{"compound": "Ag2TeCl6", "space_group": "R-3", "system": "2D form, 1 layer", "method": "rev-vdW-DF2", "remark": "doubtful", "hole mass (harmonic mean over directions) [m_e]": 2.397}
{"compound": "ordered Sr2AlGeAs0.5P0.5", "space_group": "Pm", "method": "r2SCAN meta-GGA", "hole mass (harmonic mean over directions) [m_e]": 0.220, "shear modulus (Hill average) [GPa]": 21.83, "Young's modulus (Hill average) [GPa]": 54.89, "energy of mixing from Sr2AlGeP and Sr2AlGeAs in the P21/m structure [meV/atom]": 0.495, "Poisson's ratio (Hill average)": 0.257, "longitudinal speed of sound in a polycrystal [km/s]": 4.239}
{"compound": "ThBaSb2", "space_group": "R-3m", "method": "r2SCAN meta-GGA", "hole mass (harmonic mean over directions) [m_e]": 0.308}
{"compound": "ordered Al2Se0.5S1.5Te", "space_group": "Cm", "method": "HSE06 hybrid DFT", "hole mass (harmonic mean over directions) [m_e]": 1.712, "energy of mixing from Al2Se2Te and Al2S2Te in the I41md structure [meV/atom]": 1.145}
{"compound": "TaLuO4", "space_group": "I41/a", "method": "r2SCAN meta-GGA", "hole mass (harmonic mean over directions) [m_e]": 2.018, "median energy of the optical transitions [eV]": 9.269}
{"compound": "Bi2CaO6", "space_group": "P-31m", "method": "SCAN", "hole mass (harmonic mean over directions) [m_e]": 3.578}
{"compound": "ordered Zn0.5Cd0.25Hg0.25Te", "space_group": "I-42m", "method": "DFT (PBEsol)", "hole mass (harmonic mean over directions) [m_e]": 0.101}
{"compound": "Na2ZnSnSSe3", "space_group": "Cm", "method": "BEEF-vdW", "remark": "doubtful", "hole mass (harmonic mean over directions) [m_e]": 0.954}